DFT results

HSE run on Gd–Ge co-doped polar o-phase ZrO2 (Pca2_1) with Gd on 12.5% and Ge on 6.25% of cation sites, compensated by vacancies on 3.12% of O sites, stress-free, one quasi-random Zr26Gd4Ge2O62 cell, single domain, axis 1 the long one and 3 along the polarization as counted from fluorite (remark: not checked against measurements; the polar phase is strongly distorted; functionals disagree widely) finished: e33 piezoelectric coefficient = -0.57 C m⁻²
GGA-PBEsol run on polar Pca2₁ Hf0.5Zr0.5O2 containing Mg on 9.38% of cation sites together with compensating O-site vacancies on 4.69% of O sites, stress-free, one quasi-random Zr15Hf14Mg3O61 cell, single domain, axis 1 the long one and 3 along the polarization as counted from fluorite (remark: not checked against measurements) finished: e33 piezoelectric coefficient = -0.84 C m⁻², e31 piezoelectric coefficient = 0.33 C m⁻², e32 piezoelectric coefficient = -0.94 C m⁻², e15 piezoelectric coefficient = 0.27 C m⁻², e24 piezoelectric coefficient = 0.96 C m⁻²
GGA-PBEsol run on Pca2_1 ZrO2:V with 12.5% V and 3.12% charge-compensating vacancies, both on the cation sublattice, stress-free, one quasi-random Zr27V4O64 cell, single domain, axis 1 the long one and 3 along the polarization as counted from fluorite (remark: not checked against measurements) finished: e33 piezoelectric coefficient = -1.42 C m⁻², e31 piezoelectric coefficient = -1.51 C m⁻², e32 piezoelectric coefficient = -1.70 C m⁻², e15 piezoelectric coefficient = -0.23 C m⁻², e24 piezoelectric coefficient = 0.89 C m⁻²
HSE run on polar orthorhombic (Pca21) HfO2 with In on 6.25% of the cation sites and compensating vacancies on 1.56% of the O sites, stress-free, one quasi-random Hf30In2O63 cell, single domain, axis 1 the long one and 3 along the polarization as counted from fluorite (remark: not checked against measurements) finished: e33 piezoelectric coefficient = -1.11 C m⁻², e31 piezoelectric coefficient = -1.66 C m⁻², e32 piezoelectric coefficient = -1.20 C m⁻², e15 piezoelectric coefficient = -0.22 C m⁻², e24 piezoelectric coefficient = 0.51 C m⁻²
GGA-PBEsol run on wurtzite GaN with Sc on 50% of the cation sites, with the dopants filling whole columns along c, stress-free, Ga24Sc24N48 cell, single domain (remark: not checked against measurements) finished: e33 piezoelectric coefficient = 2.35 C m⁻², e31 piezoelectric coefficient = -0.58 C m⁻², e15 piezoelectric coefficient = -0.21 C m⁻², piezoelectric modulus e31,f of a laterally clamped film = -2.35 C m⁻²
r2SCAN+rVV10 run on wurtzite Ga0.75Sc0.25N alloyed with Al at 16.7% of the cation sites, stress-free, one quasi-random Ga28Sc12Al8N48 cell, single domain (remark: not checked against measurements) finished: e33 piezoelectric coefficient = 1.67 C m⁻², e31 piezoelectric coefficient = -0.56 C m⁻², e15 piezoelectric coefficient = -0.28 C m⁻², piezoelectric modulus e31,f of a laterally clamped film = -1.33 C m⁻²
GGA-PBEsol run on wurtzite Al0.75Sc0.25N with 4.17% Hf on the cation sublattice and 4.17% C on the anion sublattice, stress-free, one quasi-random Al34Sc12Hf2C2N46 cell, single domain (remark: not checked against measurements) finished: e33 piezoelectric coefficient = 2.70 C m⁻², e31 piezoelectric coefficient = -0.80 C m⁻², e15 piezoelectric coefficient = -0.24 C m⁻², piezoelectric modulus e31,f of a laterally clamped film = -2.53 C m⁻²
HSE run on polar orthorhombic (Pca21) HfO2 with Ce on 25% of the cation sites, stress-free, one quasi-random Hf24Ce8O64 cell, single domain, axis 1 the long one and 3 along the polarization as counted from fluorite (remark: not checked against measurements) finished: e33 piezoelectric coefficient = -1.16 C m⁻², e31 piezoelectric coefficient = -1.30 C m⁻², e32 piezoelectric coefficient = -1.19 C m⁻², e15 piezoelectric coefficient = -0.20 C m⁻², e24 piezoelectric coefficient = 0.58 C m⁻²